DFT results

We ran r²SCAN on AgHfGeO5 in C2/c and found that its silver electric field gradient (Vzz) is -5.98 ×10²¹ V/m², its quadrupole asymmetry parameter for silver is 0.98, its hafnium electric field gradient (Vzz) is 13.2 ×10²¹ V/m², its quadrupole asymmetry parameter for hafnium is 0.98, its absolute value of the nuclear quadrupole coupling constant of hafnium is 1073 MHz and its highest Hf NQR frequency is 206 MHz.
When CaY3S4 in I4/mmm is calculated with r²SCAN, the calcium electric field gradient (Vzz) is 0.22 ×10²¹ V/m², the quadrupole asymmetry parameter for calcium is 0.00, the absolute value of the nuclear quadrupole coupling constant of calcium is 0.222 MHz and the highest Ca NQR frequency is 0.048 MHz.
We ran r²SCAN on Pt2CrAl in P4/mmm and found that its chromium electric field gradient (Vzz) is -3.54 ×10²¹ V/m², its quadrupole asymmetry parameter for chromium is 0.00, its absolute value of the nuclear quadrupole coupling constant of chromium is 12.8 MHz, its highest Cr NQR frequency is 6.41 MHz, its aluminum electric field gradient (Vzz) is 0.12 ×10²¹ V/m² and its quadrupole asymmetry parameter for aluminum is 0.00.
When TiRh2Cd in P4/mmm is calculated with r²SCAN, the cadmium electric field gradient (Vzz) is 0.04 ×10²¹ V/m².
We ran r²SCAN on IrZn4 in I4/m and found that its zinc electric field gradient (Vzz) is 5.81 ×10²¹ V/m², its quadrupole asymmetry parameter for zinc is 0.84, its absolute value of the nuclear quadrupole coupling constant of zinc is 17.1 MHz and its highest Zn NQR frequency is 4.66 MHz.
We ran r²SCAN on Na2LiPaS4 in P2/m and found that its lithium electric field gradient (Vzz) is -0.026 ×10²¹ V/m², its quadrupole asymmetry parameter for lithium is 0.77, its absolute value of the nuclear quadrupole coupling constant of lithium is 0.025 MHz, its highest Li NQR frequency is 0.014 MHz, its protactinium electric field gradient (Vzz) is 24.1 ×10²¹ V/m² and its quadrupole asymmetry parameter for protactinium is 0.92.
When LaMg4Zn2 in Cmmm is calculated with r²SCAN, the lanthanum electric field gradient (Vzz) is 8.85 ×10²¹ V/m², the quadrupole asymmetry parameter for lanthanum is 0.05, the absolute value of the nuclear quadrupole coupling constant of lanthanum is 44.1 MHz, the highest La NQR frequency is 9.44 MHz, the zinc electric field gradient (Vzz) is -1.30 ×10²¹ V/m² and the quadrupole asymmetry parameter for zinc is 0.57.
We ran r²SCAN on Y2Ru3 in Cmce and found that its yttrium electric field gradient (Vzz) is 4.71 ×10²¹ V/m² and its quadrupole asymmetry parameter for yttrium is 0.70.
We ran r²SCAN on YHf5 in P-62m and found that its yttrium electric field gradient (Vzz) is 4.93 ×10²¹ V/m² and its quadrupole asymmetry parameter for yttrium is 0.00.
We ran r²SCAN on TiBe12 in I4/mmm and found that its titanium electric field gradient (Vzz) is -0.08 ×10²¹ V/m², its quadrupole asymmetry parameter for titanium is 0.00, its absolute value of the nuclear quadrupole coupling constant of titanium is 0.482 MHz and its highest Ti NQR frequency is 0.103 MHz.
We ran r²SCAN on SrZn2 in P6_3/mmc and found that its strontium electric field gradient (Vzz) is 1.26 ×10²¹ V/m², its quadrupole asymmetry parameter for strontium is 0.00, its absolute value of the nuclear quadrupole coupling constant of strontium is 9.27 MHz and its highest Sr NQR frequency is 1.55 MHz.
We ran r²SCAN on Cr2P in Pnma and found that its phosphorus electric field gradient (Vzz) is -3.03 ×10²¹ V/m² and its quadrupole asymmetry parameter for phosphorus is 0.48.
When YAl2Sn in P4/mmm is calculated with r²SCAN, the yttrium electric field gradient (Vzz) is -1.01 ×10²¹ V/m², the quadrupole asymmetry parameter for yttrium is 0.00, the aluminum electric field gradient (Vzz) is 2.11 ×10²¹ V/m², the quadrupole asymmetry parameter for aluminum is 0.59, the absolute value of the nuclear quadrupole coupling constant of aluminum is 7.50 MHz and the highest Al NQR frequency is 2.12 MHz.
When PdHg4 in Im-3m is calculated with r²SCAN, the palladium electric field gradient (Vzz) is 0.00 ×10²¹ V/m².
We ran r2SCAN+rVV10 on BiIn3Te6 in P2_1/m and found that its bismuth electric field gradient (Vzz) is -31.4 ×10²¹ V/m², its quadrupole asymmetry parameter for bismuth is 0.10, its absolute value of the nuclear quadrupole coupling constant of bismuth is 321 MHz and its highest Bi NQR frequency is 53.4 MHz.
We ran r²SCAN on SrSc2Mg9 in R-3m and found that its scandium electric field gradient (Vzz) is 0.98 ×10²¹ V/m², its quadrupole asymmetry parameter for scandium is 0.00, its absolute value of the nuclear quadrupole coupling constant of scandium is 5.20 MHz and its highest Sc NQR frequency is 1.11 MHz.